DFT results

single-layer SnS with the SnS structure (at +4% strain along the zigzag axis with the other axis held, uniform polarization reversal at fixed lattice, at the transition state) was studied in r²SCAN+rVV10 (remark: not checked against measurements), where its closest Sn–S contact around 5-coordinate Sn equals 2.54 Å and its d$_{max}$(Sn–S) for 5-coordinated Sn equals 3.32 Å.